At the EAM (force field) level, MgTaCu4 (F-43m) (-0.75% biaxial strain in the (001) plane) shows an energy relative to the unstrained cell of 0.577 meV/atom and a mean in-plane stress, positive in tension of -0.874 GPa.

According to DFT-r2SCAN, Mg2Cd3Se3Te2 (R3m) (-4.5% biaxial strain in the (10-10) plane) has a lattice constant a of 4.532 Å, a lattice constant c of 51.52 Å, a density of 5.021 g/cm³, a mean distance to the nearest neighbour of 2.617 Å, a shortest distance from Mg to its first shell of neighbours of 2.517 Å and a longest distance from Mg to its first shell of neighbours of 2.723 Å.

At the DFT-HSE06 level, CdZr2Mo (P4/mmm) shows a density of states within about 0.2 eV of the Fermi level of 0.620 states/eV per atom.

According to MS0, C4H6Cl10Ge4 (P-1) has a calculated band gap of 4.62 eV.

At the r2SCAN+D3(BJ) level, CuP2VS6 (P2/c) (remark: not the ground state) shows a magnetic moment of 0.20 μB/atom.

At the DFT-r2SCAN level, PbZn4Se2Te3 (I-4m2) shows a density of 5.768 g/cm³, a mean distance to the nearest neighbour of 2.606 Å, a lattice constant a of 4.258 Å, a lattice constant c of 32.06 Å and a mean distance from the Zn site to its 4 nearest neighbours of 2.569 Å.

At the BEEF-vdW level, InSbSe4 (P-1) shows a density of states within about 0.4 eV of the Fermi level of 0.353 states/eV per atom.

According to DFT-r2SCAN, Cr3C2 (Pnma) (at 4.5 GPa) has a density of states within about 0.4 eV of the Fermi level of 0.643 states/eV per atom.

According to SevenNet-l3i5 (machine-learned potential), Ni12In3Sn (P4/mmm) has an elastic constant C44 of 74.26 GPa, a Poisson's ratio (Hill average) of 0.343, a longitudinal speed of sound in a polycrystal of 4.973 km/s, a transverse speed of sound in a polycrystal of 2.433 km/s and an elastic Debye temperature of 346.1 K.

At the DFT-HSE06 level, Mg2ZnCdO4 (C2/m) shows a calculated band gap of 3.50 eV.

At the DFT (LDA) level, Mg2Co2Ga3 (C2/m) shows a density of states within about 0.2 eV of the Fermi level of 0.576 states/eV per atom.

At the DFT-HSE06 level, In3Al3P4As2 (P3m1) (+3% biaxial strain in the (0001) plane, other dimensions held) shows a calculated band gap of 1.53 eV.